Simulation summary

Formula; Space group; Case; Functional; Result
Mg3HfPd4; I4/mmm; -; MGGAC; density of states within about 0.4 eV of the Fermi energy 0.528 states/eV per atom
MgLa2Sn9; P4/mmm; Ga substituting for Sn (site 3 of 4), 1 in 18; HSE12s; density of states within about 0.4 eV of the Fermi energy 0.431 states/eV per atom
Ba2Zn3In2; C2/m; -; vdW-DF2; density of states within about 0.4 eV of the Fermi energy 0.730 states/eV per atom
MgY2In9; P4/mmm; V_Y⁰ defect, 24 atoms/cell; r²SCAN+SOC; density of states within about 0.4 eV of the Fermi energy 0.436 states/eV per atom
Sc4Pt2PdAg; R-3m; V_Ag⁰ defect, 32 atoms/cell; r²SCAN; density of states within about 0.4 eV of the Fermi energy 0.650 states/eV per atom
ScRhGa5; P4/mmm; V_Rh⁰ defect, 28 atoms/cell; HSE; density of states within about 0.4 eV of the Fermi energy 0.281 states/eV per atom
Fe3Pt13; Amm2; V_Fe⁰ defect (next to 3 Fe and 9 Pt), 32 atoms/cell; GGA-PBEsol; "density of states within about 0.4 eV of the Fermi energy 1.124 states/eV per atom; spin polarisation in the vicinity of the Fermi level -12.42 %; net spin magnetic moment per cell 22.65 Bohr magnetons; maximum local spin moment 3.285 Bohr magnetons"
CaMgCu; Pbcm; Ar_i⁰ defect, 24 atoms/cell; HSE; density of states within about 0.4 eV of the Fermi energy 0.405 states/eV per atom
Rh2AgGa2; P4/mbm; V_Ag⁰ defect, 30 atoms/cell; GGA-PBEsol; density of states within about 0.4 eV of the Fermi energy 0.375 states/eV per atom
Mn3PtN; P-4m2; V_Mn⁰ defect (site 2 of 2), 40 atoms/cell; r²SCAN; "density of states within about 0.4 eV of the Fermi energy 0.392 states/eV per atom; spin polarisation in the vicinity of the Fermi level 1.02 %; net spin magnetic moment per cell 4.093 Bohr magnetons; maximum local spin moment 3.490 Bohr magnetons"
Hf3ZrO; Pm-3m; -; DFT-LDA; density of states within about 0.4 eV of the Fermi energy 0.788 states/eV per atom
CoSeS; P213; Te_S defect, substitution level 1/8; r²SCAN+rVV10; density of states within about 0.4 eV of the Fermi energy 0.737 states/eV per atom